La2Pt3InGa4 (space group P-4m2), neutral Ga-on-La antisite, 30-atom cell, from the pure elements
functional: MACE-MPA-0 (machine-learned potential)
defect formation energy: 3.46 eV

AuLaPdSn₂ (space group P4/nmm, #129), neutral Au vacancy defect (Vac_Au), 30-site supercell, all Δμ = 0 relative to the elemental phases
functional: PBEsol
defect formation energy: 1.04 eV